First-principles data

r2SCAN predicts that Mg substituting for Al in B20 PtAl (P213) (6.25% Mg) has a lattice parameter along the a axis of 4.888 angstrom, a mean distance between the dopant and its 7 nearest neighbours of 2.674 angstrom and a volume change per atom of 0.598 %.
r2SCAN predicts that La2BaSe3 (P-3m1, trigonal) has a lattice parameter along the a axis of 4.407 angstrom and a unit-cell parameter c of 10.97 angstrom.
r²SCAN+SOC gives Ag_Cu (next to 10 Cu and 2 Rh) in Cu8Rh (I4/mmm, tetragonal) (on 1 of 24 sublattice sites) a density of states within about 0.4 eV of the Fermi energy of 0.444 states/eV per atom.
PBEsol gives V_Cu^× (site 1 of 3) in Cu5Au (Cmmm, orthorhombic) (supercell of 36 atoms) a density of states within about 0.4 eV of the Fermi energy of 0.301 states/eV per atom.
HSE06 gives a neutral Zn vacancy (site 2 of 2) in Sr2AuZn3 (Fmmm) (36-atom cell, from the pure elements) (remark: doubtful: it includes the strain energy of another functional's geometry) a defect formation energy of 0.66 eV.
LDA gives a two-dimensional structure of SbS2 (C2/m, monoclinic) (layer count 4) a calculated Eg^dir of 0.905 eV.
r²SCAN+rVV10 gives the (100) surface of MgTiO3 (P-1) (10.0 Å film) a CBM depth below vacuum of 1.85 eV.
EAM (force field) predicts that Cu7Ni2 (P-31m, trigonal) has a c44 of 47.06 GPa, a Poisson's ratio (Voigt–Reuss–Hill average) of 0.332, a longitudinal sound velocity vl (polycrystalline) of 5.007 km s⁻¹, a speed of sound (shear waves, polycrystal) of 2.509 km s⁻¹ and a θD from elastic constants of 368.9 K.
PBEsol predicts that V_Ni^× (next to 12 Ni) in Ni7Ta (Fm-3m, cubic) (supercell of 32 atoms) (remark: doubtful: the cells may be in different spin or electronic states, so their differences needn't come from the stated change) has a density of states within about 0.4 eV of the Fermi energy of 1.183 states/eV per atom, a spin polarisation near the Fermi level of -31.94 %, a total spin magnetic moment of the cell of 7.07 μB and a maximum atom-resolved spin moment of 0.779 μB.
MS1 gives niobium digermanide (NbGe2) (P3212, trigonal) a density of states within about 0.4 eV of the Fermi energy of 0.348 states/eV per atom.
mBJ predicts that Mg3S2Se (Cm, monoclinic) has an electron effective mass m* of 0.32 m_0.
rev-vdW-DF2 predicts that Ga2Ta3N (P4132, cubic) (remark: doubtful: the average over energy may be far from the value at the Fermi level itself, and can even change the other way) has a density of states within about 0.4 eV of the Fermi energy of 0.413 states/eV per atom.